Computed values

Within PW6B95-D3(BJ)//ωB97X-D3(BJ), an intermediate of the gas-phase ligand exchange Mo(CH2CHCH2)Cp(CO)2 + TiCl4 → MoCpCl(CO)2 + Ti(CH2CHCH2)Cl3 (singlet, with both the reactant and the product bonds) (remark: not checked against measurements) is found to have a H − H(separated reactants) at 298 K of 50.8 kJ/mol.

Na_Zn-Al_Zn in zinc-blende ZnS (charge 0, Cs symmetry, local vibrational mode: the 5th highest of 5 found about its light atoms, mostly of atoms other than the defect's Al, in a phonon gap) was studied in DFT (r2SCAN) (remark: the defect has a further local mode, which wasn't calculated), where its mode KE fraction on one nearby Na equals 0.03.

Within DFT (r2SCAN), the Be_Ga defect in ZnInGaO4 (space group R3m, #160) (ordered structure, +1 charge state) is found to have a distance between Be and its nearest O neighbour of 1.62 Å, a bond-stretching force constant k between Be and its nearest O neighbor of 6.0 eV/Å², a Be–O distance to the 2nd nearest O atom of 1.67 Å, a bond-stretching force constant between beryllium and its 2nd closest oxygen atom of 5.3 eV/Å², a distance from Be to each of its 3rd to 4th closest O neighbors of 1.71 Å and a Be–O stretching force constant for the 3rd to 4th nearest O atoms of 1.9 eV/Å².

gaseous [MgBr2]2 (name: magnesium dibromide dimer) was studied in binary-encounter-Bethe (BEB) theory on G0W0 levels//ωB97X-D3(BJ) (remark: this method missed its lab check), where its peak total electron-impact ionisation cross-section equals 21.3 Å².